HSE06-D3(BJ)//r²SCAN+rVV10 with a ωB97M-V cluster correction predicts that the etch step (*Ge)(*GeH)(*Si)Si(OH) + H2O(g) + H2O(g) → (*Ge)(*Si)Si(OH)2 + *GeH2 + H2O(g) (H2O breaking the Si-Ge dimer bond, with a second H2O as the proton's relay) on Si0.5Ge0.5(100), with OH on each dimer's Si and H on its Ge, on alternate sides of the row (at the Si that starts bonded to O at 1.66, Si at 2.36, Ge at 2.40 and Ge at 2.46 Å, whose 2.46 Å bond breaks, 1.22 nm² cell) (remark: r2SCAN+rVV10 missed its lab check on barriers; a higher saddle may lie on the way; one random arrangement of the alloy) has an activation barrier relative to the adsorbed reactants of 1.11 eV, a TS energy relative to isolated reactants of -0.08 eV and a transition-state energy relative to the adsorbed products of 1.64 eV.
ωB97M-V//r²SCAN+rVV10 with a CCSD(T) cluster correction predicts that the reaction GaCl3(g) + H* → GaCl2* + HCl(g) (exchange with a surface group; the two bonds swap partners) at a surface Si atom on (111) face of silicon capped with hydrogen atoms (1.15 nm² slab cell) (remark: not checked against measurements) has an activation barrier relative to the adsorbed state of 1.55 eV, an E_TS relative to separated reactants of 1.01 eV, a barrier for the back reaction of the adsorbed products of 1.08 eV and an overall reaction barrier, maximum energy rise from any state to a subsequent state, including product desorption of 1.55 eV.
r²SCAN+rVV10 predicts that the reaction Si2H6 → SiH3* + SiH3* (dissociative adsorption) on bare TiN(100) (1.16 nm² cell) (remark: this method missed its lab check on barriers) has an activation barrier relative to the adsorbed state of 0.30 eV, an E_TS relative to separated reactants of -0.73 eV, an activation energy of the reverse reaction of 0.25 eV and a maximum uphill energy along the reaction pathway, from any state to any later one of 0.30 eV.
HSE06-D3(BJ)//r²SCAN+rVV10 gives the reaction SiH3CH3(g) → SiH2CH3* + H* (dissociative adsorption) at the two atoms of one dimer (bare Si and bare Si) on clean Si(001)-(2×1) with one P atom in the nearest equivalent top-layer site not bonded to the reaction site (2.36 nm² slab cell) (remark: r2SCAN+rVV10 missed its lab check on barriers) an activation barrier relative to the adsorbed state of 0.36 eV, an E_TS relative to separated reactants of -0.39 eV, an activation energy of the reverse reaction of 2.09 eV and a maximum uphill energy along the reaction pathway, from any state to any later one of 0.36 eV.
ωB97M-V//r²SCAN+rVV10 with a CCSD(T) cluster correction gives the etch step (*NH)(*O)2SiF + HF(g) → (*O)2SiF2···*NH2 (HF adding across the Si-N back bond; NH in place of one of the site's O neighbours) on OH-covered SiO2 (101) surface (α-cristobalite model) with 4.9 (Si-O)3Si-OH groups per nm² (lateral cell area of 1.63 nm²) (remark: r2SCAN+rVV10 missed its lab check on barriers) an activation barrier relative to the adsorbed state of 1.19 eV, a transition state energy with respect to the separated reactants of 0.80 eV and an activation energy of the reverse reaction of 1.17 eV.
HSE06-D3(BJ)//r²SCAN+rVV10 gives the reaction O-H* + HBpin → O-B(pin)* + H2 (HBpin = pinacolborane) on a-Al2O3 with an OH site density of 7.2 sites/nm² (lateral cell area: 1.11 nm²) (remark: r2SCAN+rVV10 missed its lab check on barriers; a higher saddle may lie on the way; includes a surface proton's move; one patch of a glass that a learned potential made; other bonds change too; the slab has a lower form) an activation energy from the adsorbed state of 0.88 eV.
RPBE//r²SCAN+rVV10 predicts that the ligand transfer F* + SiCl4 → Cl* + SiFCl3, which hands Cl to a top Zr atom (originally bonded to 5 F and 3 O) on fluorinated (-111) facet of m-ZrO2 carrying 18.0 F per square nanometre (lateral cell area of 1.33 nm²) (remark: r2SCAN+rVV10 missed its lab check on barriers; a higher saddle may lie on the way; the starting site has a lower form; the surface is metastable, as it has a lower form; this method's largest rise lies between other states) has an activation barrier relative to the adsorbed state of 1.97 eV, a transition state energy with respect to the separated reactants of 2.29 eV and an E_TS − E_products(ads) of 0.67 eV.
rev-vdW-DF2//r²SCAN+rVV10 gives the reaction H* + H* → H2(g) (recombinative desorption) at the two atoms of one dimer (Si-H and Si-H) on H-covered Si0.75Ge0.25(001)-2×1 (2.41 nm² slab cell) (remark: r2SCAN+rVV10 missed its lab check on barriers; one random arrangement of the alloy) a forward reaction barrier, E_a,fwd of 2.50 eV and a barrier for the back reaction of the adsorbed products of 0.64 eV.
r²SCAN+rVV10 predicts that the reaction PH3(g) → PH2* + H* (dissociative adsorption) at the two atoms of one dimer (bare Si and bare Si) on clean Si(001)-2×1, with one Ga atom just under the site (2.36 nm² cell) (remark: this method missed its lab check on barriers; the adsorbed state is at another site) has an activation barrier relative to the adsorbed state of 0.74 eV.
r²SCAN+rVV10 gives the etch step *OH + *OH → *O + H2O(g) (H2O forming from OH and a neighbouring OH; once the site has reacted with 2 HCl) on tetragonal SrTiO3(001) (clean, SrO-terminated) (lateral cell area of 1.21 nm²) (remark: not checked against measurements; a higher saddle may lie on the way; the initial surface may have a lower form; the saddle covers only a later part of the step) a ΔE‡ of 0.44 eV and an overall activation energy with desorption included, taken as the largest climb from any state to a later one of 1.54 eV.
r²SCAN+rVV10 gives the reaction GeH4(g) → GeH3* + H* (dissociative adsorption) at the two atoms of one dimer (bare Si and bare Si) on bare Si(001)-2×1 surface with one Sb atom buried just below the reaction site (2.36 nm² slab cell) (remark: this method missed its lab check on barriers; a barrierless path may exist) an activation barrier relative to the adsorbed state of 0.40 eV, an E_TS relative to separated reactants of -0.07 eV and an activation energy of the reverse reaction of 2.17 eV.
r²SCAN+rVV10 predicts that the reaction Ti(NMe2)4 → Ti(NMe2)3* + NMe2* (dissociative adsorption) on 0.25 ML O(hcp)/Ru(0001) in the (2×2) phase (1.01 nm² slab cell) (remark: this method missed its lab check on barriers; a higher saddle may lie on the way; crowded by its periodic images; other bonds change too; the saddle covers only a later part of the step) has an E_act, measured from the start of the reaction coordinate of 0.09 eV, an E_TS relative to separated reactants of -2.46 eV, an activation energy of the reverse reaction of 0.16 eV and a maximum uphill energy along the reaction pathway, from any state to any later one of 0.09 eV.
rev-vdW-DF2//r²SCAN+rVV10 gives the reaction Ru(EtCp)* + H2 → RuH* + EtCpH on amorphous Si3N4 with 4.3 NH2 and 4.3 NH per nm², carrying the product of N-H* + Ru(EtCp)2 → N-Ru(EtCp)* + EtCpH (lateral cell area: 1.16 nm²) (remark: not checked against measurements; its edge-sharing tetrahedra may be unusually reactive; one patch of a glass that a learned potential made; the precursor's own reaction is doubtful; the slab has a lower form) an activation energy from the adsorbed state of 0.81 eV, an E_TS relative to the separated reactants of 0.72 eV, a reaction energy including product desorption, relative to the separated reactants of 3.26 eV and a reaction energy from the separated reactants to the separated products, with the surface annealed of 2.53 eV.
r²SCAN+rVV10 predicts that the reaction O-H* + HfCp2Me2 → O-Hf(C5H5)Me2* + CpH (HfCp2Me2 = bis(cyclopentadienyl)dimethylhafnium) on a-HfO2 with an OH site density of 6.7 sites/nm² (lateral cell area: 1.19 nm²) (remark: this method missed its lab check on barriers; one patch of a glass that a learned potential made) has an activation energy from the adsorbed state of 1.19 eV and an E_TS relative to the separated reactants of -0.03 eV.
rev-vdW-DF2//r²SCAN+rVV10 gives the reaction NH2N(CH3)2(g) → NH2* + N(CH3)2* (dissociative adsorption; NH2 goes to the N atom and N(CH3)2 to the Ga atom) at two top atoms that surface each other across a trough (bare Ga and bare N) on clean GaN(10-10) (1.32 nm² cell) (remark: r2SCAN+rVV10 missed its lab check on barriers) an activation barrier relative to the adsorbed state of 2.38 eV, an E_TS relative to separated reactants of 0.28 eV and an activation energy of the reverse reaction of 1.58 eV.
r²SCAN+rVV10 gives the reaction Cl* + H* → HCl(g) (recombinative desorption) at neighbouring atoms of two dimers in one row (Si-Cl and C-H) on otherwise clean silicon (001)-(2×1) surface (2.36 nm² slab cell) (remark: this method missed its lab check on barriers; a higher saddle may lie on the way; a state with two lone dangling bonds may have a lower, spin-polarized form; other bonds change too; the surface rearranged as it relaxed) a forward reaction barrier, E_a,fwd of 2.60 eV, a barrier for the back reaction of the adsorbed products of 0.02 eV and an overall reaction barrier, maximum energy rise from any state to a subsequent state, including product desorption of 2.87 eV.
rev-vdW-DF2//r²SCAN+rVV10 predicts that the reaction Mo(C6H6)2 → C12H11Mo* + H* (by C-H scission) at a full inhibitor layer of aniline (bound by aniline → C6H6N* + ½ H2; 2.6 per nm²) on bare Mo(110) (1.54 nm² cell) (remark: not checked against measurements; an unconfirmed saddle; the inhibitors move aside, over an unknown barrier) has an activation energy from the adsorbed state of 2.04 eV.
r²SCAN+rVV10 gives the reaction aniline → NHPh* + H* (by N-H scission) on hydroxylated (0001) face of hexagonal wurtzite ZnO with OH in bridging positions at 5.6 groups per nm² (lateral cell area: 1.08 nm²) (remark: this method missed its lab check on barriers; includes a rearrangement of the surface; the polar slab has an unscreened field) an activation energy from the adsorbed state of 0.38 eV.
rev-vdW-DF2//r²SCAN+rVV10 gives the reaction N-H* + SiMe3(NMe2) → N-SiMe3* + HNMe2 (SiMe3(NMe2) = (dimethylamino)trimethylsilane) on amorphous Si2N2O with 1.7 NH2, 3.4 OH and 3.4 NH per nm² (1.18 nm² cell) (remark: r2SCAN+rVV10 missed its lab check on barriers; its edge-sharing tetrahedra may be unusually reactive; one patch of a glass that a learned potential made; the slab has a lower form) an activation energy from the adsorbed state of 1.15 eV and an E_TS relative to the separated reactants of 0.42 eV.
rev-vdW-DF2//r²SCAN+rVV10 gives the reaction BH2* → BH* + H* (decomposition of an adsorbed fragment; the group's H moves to a surface Ge atom that is three or more bonds from its site, and its B atom bonds to a surface Ge atom that is two bonds from its site) at the two atoms of one dimer (Ge-BH2 and Ge-H) on otherwise clean germanium (001)-(2×1) surface (2.56 nm² slab cell) (remark: r2SCAN+rVV10 missed its lab check on barriers; a state with two lone dangling bonds may have a lower, spin-polarized form; the surface rearranged as it relaxed) a forward reaction barrier, E_a,fwd of 1.84 eV and an activation energy of the reverse reaction of 1.24 eV.
rev-vdW-DF2//r²SCAN+rVV10 gives the reaction imidazole → N2C3H3* + H* (by N-H scission) on bare W(110) (1.13 nm² cell) (remark: r2SCAN+rVV10 missed its lab check on barriers) an activation energy from the adsorbed state of 1.11 eV and an E_TS relative to the separated reactants of -1.38 eV.